DFT results

A freestanding 0.67-nm-thick (110)-oriented thin film of W (wolfram) in No. 229 (3 atomic planes, ordered array of 7 N adatoms per nm² on the upper surface) was studied in r²SCAN, where its vertical distance of nitrogen above the slab's uppermost atom equals 1.06 angstrom and its shortest N–W adsorbate–substrate distance equals 2.01 angstrom.
Within r²SCAN, a free-standing 1.23 nm thick (111) film of CoSi2 in Fm-3m (12 atomic layers, both faces Si-terminated and cut 0.77 Å above the next Co layer, with 8.2 N atoms/nm² adsorbed in an ordered layer on the top face) (remark: the adsorbed layer is unstable against desorbing as molecules) is found to have a vertical distance of nitrogen above the slab's uppermost atom of 0.49 angstrom, a shortest N–Si adsorbate–substrate distance of 1.74 angstrom and a shortest N–Co adsorbate–substrate distance of 1.91 angstrom.
A freestanding 1.78-nm-thick (110)-oriented thin film of Mo (molybdenum) in No. 229 (8 atomic planes, ordered array of 7.1 N adatoms per nm² on the upper surface) was studied in r²SCAN, where its vertical distance of nitrogen above the slab's uppermost atom equals 1.02 angstrom and its shortest N–Mo adsorbate–substrate distance equals 1.95 angstrom.
Within r²SCAN, a free-standing 1.21 nm thick (110) film of NiAl in Pm-3m (6 atomic layers, with 8.6 N atoms/nm² adsorbed in an ordered layer on the top face) (remark: the adsorbed layer is unstable against desorbing as molecules) is found to have a vertical distance of nitrogen above the slab's uppermost atom of 0.62 angstrom, a shortest N–Al adsorbate–substrate distance of 1.78 angstrom and a shortest N–Ni adsorbate–substrate distance of 1.79 angstrom.